First-principles data

[transition-state theory on r2SCAN+rVV10] pristine W(110), reaction Mo(NtBu)2(NMe2)2 → Mo(NtBu)2(NMe2)* + NMe2* (Mo(NtBu)2(NMe2)2 = bis(tert-butylimido)bis(dimethylamido)molybdenum) at a full inhibitor layer of aniline (bound by aniline → C6H6N* + ½ H2; 2.7 per nm²), less one molecule per cell,, at a gas pressure of 10 Pa, in a 1.48 nm² simulation cell (remark: not checked against measurements; an unconfirmed saddle; with estimated vibrations): lg(A/s⁻¹) for the forward reaction of the adsorbed reactant, T = 250 °C = 9.3, log10 of the rate constant from the adsorbed state in s⁻¹ at 250 °C = 0.3
[ωB97M-V//r2SCAN+rVV10] amorphous HfO2 with 6.7 OH per nm², reaction O-H* + HfCp(NMe2)3 → O-Hf(C5H5)(NMe2)2* + HNMe2 (HfCp(NMe2)3 = (cyclopentadienyl)tris(dimethylamido)hafnium) at a full inhibitor layer of acetic acid (bound by AcOH + OH* → C2H3O2* + H2O; 6.7 per nm²), less one molecule per cell,, 1.19 nm² cell (remark: not checked against measurements; a surface atom is drawn up, over an unknown barrier; from a constrained structure, not a true saddle; one patch of a glass that a learned potential made; the inhibitors move aside, over an unknown barrier; the top may be a constrained point on the way into the layer): E_TS − E(separated reactants) = 1.21 eV, transition-state destabilization by the inhibitor (positive if raised), inhibited minus uninhibited surface at their respective best sites = 3.02 eV
[transition-state theory on r2SCAN+rVV10] clean TiN (100) facet, reaction Mo(CO)6 → Mo(CO)5* + CO* at a full inhibitor layer of iodoethane (bound by EtI → C2H5* + I*; 1.7 per nm²), less one molecule per cell,, at a gas pressure of 10 Pa, in a 1.78 nm² simulation cell (remark: not checked against measurements; from a constrained structure, not a true saddle; its electronic state is in doubt; with estimated vibrations): Arrhenius activation energy of the surface reaction starting from the adsorbed state at 250 °C = 0.67 eV, lg(A/s⁻¹) for the forward reaction of the adsorbed reactant, T = 250 °C = 13.1, log10 of the rate constant from the adsorbed state in s⁻¹ at 250 °C = 6.7, log10 k_r (reverse reaction, k_r in s⁻¹) at 250 °C = 9.5, log10 of the forward rate per site in s⁻¹ at 250 °C, ignoring the reverse reaction = 4.1
[transition-state theory on rev-vdW-DF2//r2SCAN+rVV10] pristine Cu(100), reaction [C4H9S]* + HfCl4 → Cl* + [C4H9S]HfCl3 at a full inhibitor layer of butanethiol (bound by BuSH → C4H9S* + ½ H2; 5.9 per nm²), less one molecule per cell,, at a gas pressure of 10 Pa, in a 1.01 nm² simulation cell (remark: not checked against measurements; from a constrained structure, not a true saddle; the reference layer relaxed to a lower form; the top may be a constrained point on the way into the layer; with estimated vibrations): Arrhenius activation energy of the surface reaction starting from the adsorbed state at 250 °C = 0.93 eV, log10 of the rate constant from the adsorbed state in s⁻¹ at 250 °C = 4.4, log10 k_r (reverse reaction, k_r in s⁻¹) at 250 °C = 7.8, log10 of the reaction probability at 250 °C = -9.5
[r2SCAN+rVV10] OH-terminated amorphous SiO2 (4.1 OH nm⁻²), dicarbonyl(methylcyclopentadienyl)(nitrosyl)molybdenum adsorbed on a full inhibitor layer of (dimethylamino)trimethylsilane (bound by SiMe3(NMe2) + H* → SiC3H9* + C2H7N; 2.8 per nm²), less one molecule per cell,, slab cell with a surface area of 1.45 nm² (remark: one patch of a glass that a learned potential made; the slab has a lower form): minimum H(molecule)–O(surface) distance = 2.41 Å, Δz of the precursor's Mo from the undisturbed layer's top heavy atom, positive above it = 1.1 Å, net Bader charge of the adsorbed molecule = -0.01 e
[transition-state theory on r2SCAN+rVV10] pristine Ru(0001), reaction [C4H9S]* + TiBr4 → Br* + [C4H9S]TiBr3 at a full inhibitor layer of butanethiol (bound by BuSH → C4H9S* + ½ H2; 5.7 per nm²), less one molecule per cell,, at a gas pressure of 10 Pa, in a 1.57 nm² simulation cell (remark: not checked against measurements; from a constrained structure, not a true saddle; the adsorbed precursor is ionized, so this holds only at about one per cell; the products lie above the transition state; the top may be a constrained point on the way into the layer; with estimated vibrations): Arrhenius activation energy of the surface reaction starting from the adsorbed state at 400 °C = 0.76 eV, lg(A/s⁻¹) for the forward reaction of the adsorbed reactant, T = 400 °C = 12.8, log10 of the rate constant from the adsorbed state in s⁻¹ at 400 °C = 7.1